Simulation summary

Calculations on vacancy-assisted Ni migration in ruthenium (Ru) [No. 194] (replacing ruthenium, with a ruthenium-site vacancy as its partner) with r2SCAN yield a QTAIM charge of Ni in the ground-state configuration of 0.01 e, a magnetic moment of Ni in the lowest-energy state of 0.0 μ_B, a ΔV_rel (ground state) of -6.5 Å^3 and a nearest nickel-ruthenium separation in the lowest-energy state of 2.62 Å. With r2SCAN+rVV10, we obtain for one Ni atom on free-standing monolayer h-BN with a V_B + 3 O complex (single B vacancy, 3 rim atoms replaced by O) (at the relaxed adatom position) a QB(Ni) of 0.05 e, a Hirshfeld spin moment of Ni of 1.83 μ_B, a M_tot of 2 μ_B and a shortest Ni-O distance of 2.14 Å. Calculations on vacancy-assisted Ni migration in molybdenum disilicide (MoSi2) [No. 139] (replacing silicon, with a silicon-site vacancy as its partner) with r2SCAN yield a Bader charge on Ni at the saddle point of -0.23 e, a transition-state nickel magnetic moment of 0.73 μ_B, a relaxation volume at the saddle point of 0.0 Å^3, a minimum Ni-Si distance at the transition state of 2.39 Å and a minimum Ni-Mo distance at the transition state of 2.62 Å. Calculations on Ni at the Ti position in TiTaN2 [No. 141] (ordered alloy) with r2SCAN yield a net Bader charge of nickel of 0.46 e, a magnetic moment on the Ni atom of 0.0 μ_B, a defect relaxation volume of 2.4 Å^3 and a minimum Ni-N distance of 1.92 Å. With r2SCAN on r2SCAN+rVV10 geometries, we obtain for a surface Ni atom (bonded to 5 Si, and to Si of the adsorbate; 1.4 Å below the adsorbate-free surface's top heavy atom) beside reacted SiH2 (split into SiH (on Ni and Si) and H (on Ni)) on clean NiSi(010) surface (indexed in Pnma with b as the shortest axis) (θ = 0.89 nm⁻²) (remark: the thin slab distorts; the surface is metastable, as it has a lower form; other products may be lower) a ground-state Bader charge of Ni of -0.50 e and a QTAIM charge of Ni in the presence of the core hole, including the hole's charge of -0.11 e. Calculations on a surface Ni atom (bonded to 6 Al and 4 Ni, and to C and S of the adsorbate; 0.1 Å below the adsorbate-free surface's top heavy atom) beside intact adsorbed COS on clean NiAl(110) (θ = 1.08 nm⁻²) with r2SCAN on r2SCAN+rVV10 geometries (remark: at best metastable, as a reacted form is lower) yield a ground-state Bader charge of Ni of -1.12 e and a QTAIM charge of Ni in the presence of the core hole, including the hole's charge of -0.43 e. Calculations on one Ni atom on free-standing monolayer 1T-PtS2 with one S vacancy in the upper face (where it lands from below) with r2SCAN+rVV10 yield a QB(Ni) of 0.70 e, a Hirshfeld spin moment of Ni of 1.20 μ_B, a M_tot of 2 μ_B, a shortest Ni-S distance of 2.15 Å and a shortest Ni-Pt distance of 2.44 Å. With r2SCAN, we obtain for Ni at the N position in dimolybdenum nitride (Mo2N) [No. 141] a net Bader charge of nickel of -0.85 e, a magnetic moment on the Ni atom of 0.0 μ_B, a defect relaxation volume of 10.2 Å^3, a minimum Ni-Mo distance of 2.20 Å and a minimum Ni-N distance of 2.82 Å. Calculations on Ni adatom on substrate-free graphene with a nanopore of four missing atoms (one C and its three nearest neighbours) (at the relaxed adatom position) with r2SCAN+rVV10 yield a QB(Ni) of 0.61 e and a shortest Ni-C distance of 1.77 Å. With r2SCAN on r2SCAN+rVV10 geometries, we obtain for a Ni atom (bonded to 4 P) of gaseous tetrakis(trifluorophosphine)nickel (Ni(PF3)4) (isolated gas-phase molecule) a ground-state Bader charge of Ni of -0.13 e and a QTAIM charge of Ni in the presence of the core hole, including the hole's charge of 0.13 e. Calculations on one Ni atom on free-standing monolayer GaSe with one Se vacancy in the upper face (where it lands from below) with r2SCAN+rVV10 yield a QB(Ni) of 0.04 e, a Hirshfeld spin moment of Ni of 0.00 μ_B, a M_tot of 0 μ_B, a shortest Ni-Ga distance of 2.34 Å and a shortest Ni-Se distance of 2.35 Å. With r2SCAN, we obtain for interstitial Ni in titanium diboride (TiB2) [No. 191] a net Bader charge of nickel of -0.42 e, a magnetic moment on the Ni atom of 0.0 μ_B, a defect relaxation volume of 15.8 Å^3, a minimum Ni-B distance of 1.89 Å and a minimum Ni-Ti distance of 2.01 Å. Calculations on interstitially incorporated Ni in amorphous Ni60Nb40 (relaxed from the largest voids, site-averaged) with r2SCAN (remark: a learned potential made the glass) yield a QB(Ni) at the TS of the lowest-Ea hop of -0.58 e, a Bader atomic volume of Ni at the saddle point of the lowest-barrier jump of 12.8 Å^3, a local magnetic moment of Ni at the transition state of the lowest-barrier jump of 0.0 μ_B and a distance between Ni and the closest neighboring atom at the saddle point of the lowest-barrier jump of 2.29 Å. Calculations on Ni migration by the vacancy mechanism in TaC [Fm-3m] (on C's site, paired with a vacancy of C) with r2SCAN yield a QTAIM charge of Ni in the ground-state configuration of -1.28 e, a magnetic moment of Ni in the lowest-energy state of 0.0 μ_B, a ΔV_rel (ground state) of 6.2 Å^3 and a nearest nickel-tantalum separation in the lowest-energy state of 2.37 Å. Calculations on one Ni atom on unsupported 1H-MoS2 monolayer at 2% biaxial tensile strain with a closest pair of S vacancies split between the two faces (at the relaxed adatom position) with r2SCAN+rVV10 yield a QB(Ni) of -0.01 e, a Hirshfeld spin moment of Ni of 0.00 μ_B, a M_tot of 0 μ_B and a shortest Ni-Mo distance of 2.47 Å. With r2SCAN, we obtain for Ni replacing Mo at the peak of the γ-surface path for a 1/2[1-11] displacement on (110) in molybdenum (Mo) [No. 229] a Bader charge of Ni at the site nearest the fault plane of -0.53 e, a nearest-neighbour distance of Ni at the site closest to the fault plane of 2.604 Å, a nickel Bader net charge away from the fault (bulk-like site) of -0.45 e, a shortest interatomic distance to Ni at a site far from the fault of 2.734 Å and a relaxation volume at a bulk-like site far from the fault plane of -4.1 Å^3.